Calculations on a single Rh-for-Si substitution in the terminating Si plane of Mo3Si(110) with rev-vdW-DF2 yield a z(Rh) − z(top atoms of clean surface) of 0.21 Å, a distance of Rh from the ideal lattice position of 0.24 Å, a closest rhodium–molybdenum contact distance of 2.64 Å, a Bader net atomic charge Q(Rh) of -0.64 e and a maximal displacement magnitude among host atoms of 0.10 Å. With rev-vdW-DF2, we obtain for Rh in place of one Si atom 4.5 Å below the Mo/Si-terminated tetragonal MoSi2(110) surface a z(Rh) − z(top atoms of clean surface) of -4.52 Å, a distance of Rh from the ideal lattice position of 0.14 Å, a closest rhodium–silicon contact distance of 2.49 Å, a closest rhodium–molybdenum contact distance of 2.62 Å, a Bader net atomic charge Q(Rh) of -0.73 e and a maximal displacement magnitude among host atoms of 0.13 Å. Calculations on Rh in place of one Si atom 0.4 Å below the Si-terminated NbSi2(10-12) surface with rev-vdW-DF2 yield a z(Rh) − z(top atoms of clean surface) of -0.23 Å, a distance of Rh from the ideal lattice position of 0.28 Å, a closest rhodium–silicon contact distance of 2.47 Å, a closest rhodium–niobium contact distance of 2.67 Å, a Bader net atomic charge Q(Rh) of -0.77 e and a maximal displacement magnitude among host atoms of 0.56 Å.